Computed values

CrCdTe2 [#122], (111) surface
functional: DFT (r2SCAN)
surface energy per unit area: 0.34 J/m²

Th4TiGe4MoN14 [#1], (100) surface
functional: DFT (r2SCAN)
remark: may be polar
surface energy per unit area: 1.49 J/m²